According to the study of a defect (r²SCAN, against HSE06's band edges, with one trapped carrier's self-interaction removed), Tl$_{\mathrm{Pb}}$ in orthorhombic Ti$_2$ZrPb$_3$O$_9$ (Pmm2) has a ΔE$_f$ of the defect at midgap under optimal growth conditions for its formation of -0.07 eV.
According to the study of a defect (r²SCAN, against HSE06's band edges), Cl$_{\mathrm{i}}$ in tetragonal erbium orthovanadate (I4$_1$/a) has a ΔE$_f$ of the defect at midgap under optimal growth conditions for its formation of 5.42 eV and a midgap interstitial formation energy E$_{form}$ relative to the elemental phase of 4.22 eV.